{"formula": "fragmentation of an isolated CoCl(OH) molecule into CoCl⁻ and OH upon electron attachment", "xc": "PBE0-D3(BJ)//ωB97X-D3(BJ)", "remark": "not checked against measurements", "thermochemical reaction threshold ΔE(0 K) [eV]": 2.60}
{"formula": "HfO2 with an amorphous structure", "case": "reaction Hf-O + NH3 → Hf-NH2 + H-O of one molecule with one Hf-O bond, one bond chosen as representative, 2.25 Å long, coordination 6 O at the attacked Hf and 3 Hf at the leaving O, angles to the bond at that O 106° and 140°", "xc": "r²SCAN on r²SCAN+rVV10 geometries", "remark": "the same calculation in r2SCAN+rVV10 missed its lab check on reaction energies; a learned potential made the glass; other bonds change too; the search is unsure in glasses with a metal; the attacked bond doesn't fully break", "E(product) − E(empty glass) − E(free molecule) [eV]": 1.60}